Compound	Case	Functional	Remark	log10 γ at 300 °C, γ = reaction probability per gas-surface collision
reaction Rh(acac)(cod)* → Rh(cyclo[CCH2CH2CHCHCH2CH2CH])(acac)* + H* on Rh(211) precovered with 5.6 Al per nm²	1.78 nm² cell, acac: acetylacetonate, cod: 1,5-cyclooctadiene	harmonic transition-state theory on rev-vdW-DF2	this method missed its lab check on clean surfaces' barriers; may be too fast, as any rise to the separated fragments isn't counted	0.0